First-principles data

According to GW (G0W0 from HSE06), Rb3Li3ZnCd2S6 in F222 has a calculated electronic band gap of 3.95 eV. At the HSE12 level, a BiKSTe(11$\bar{2}$0) slab in R3m, rhombohedral (8.6 Å film) shows a calculated electronic band gap of 2.58 eV. At the HSE06 level, AlAuNiHf in P$\bar{3}$m1, trigonal shows a calculated electronic band gap of 0.00 eV. According to HSE06, SnScZr$_{5}$Mg in Amm2, orthorhombic has a calculated electronic band gap of 0.00 eV.